Computed values

Crystal & Case & Functional & Remark & Gallium-71 quadrupolar coupling C_Q [MHz] \\
\hline
amorphous InGaZnO4 (cooled at 3 K/ps) & Ga atom (bonded to 4 O; 3.91 Å from the defect) at an O vacancy holding one H (charge -1; as H on metal; the missing O was bonded to 1 In and 2 Ga; nearest metals Ga at 1.6 Å, In at 1.6 Å, Ga at 2.2 Å, In at 3.1 Å and Ga at 3.6 Å) & HSE06 on r²SCAN geometries & such values missed their lab check; a learned potential made the glass; metals trap two of the electrons, and in HSE06 such forms are almost never as stable as charge +1 & 26.8 \\